First-principles data

4H-SiC (P63mc), Co on Si's site, 4H polytype, charge +1, on the Si site with 4 C at 1.89 to 1.90 Å
functional: r2SCAN meta-GGA
remark: such values missed their lab check; the frozen core may make Si's shifts 10 to 20% too large
initial-state Si 2p binding-energy shift from the perfect crystal (mean over 11 atoms 3.1 Å from the defect's centre): 0.42 eV